DFT results

| Formula | Symmetry | System | Theory | Remark | Mean atomic volume [Å3/atom] |
|---|---|---|---|---|---|
| Li2SnI4 | P-1 | C2/m order | DFT (PBEsol) | - | 32.7 |
| SrMnAs | P4/nmm | external pressure of 4.5 GPa | HSEsol | doubtful: it relaxed to a cell whose proportions differ from the given one's by over 8% | 21.6 |
| Ti7Mo | P4/mmm | - | DFT (PBEsol) | - | 16.4 |
| In2ZrCl6 | P-31m | at 4.5 GPa | r2SCAN+rVV10 | - | 25.8 |